DFT results

- Co2Ta2SiGe (Pm, #6): MACE-MPA-0 (machine-learned potential) formation energy from the elements -0.11 eV/atom
- ZnPd2Mg (Fm-3m, #225): optB88-vdW formation energy from the elements -0.66 eV/atom
- Pd6Fe2V (Fmmm, #69): DFT-PBEsol (remark: doubtful) formation energy from the elements -0.18 eV/atom
- Sr2Ru2CP2 (C2/m): revTPSS (remark: doubtful: it includes the strain energy of another functional's geometry) formation energy from the elements -0.68 eV/atom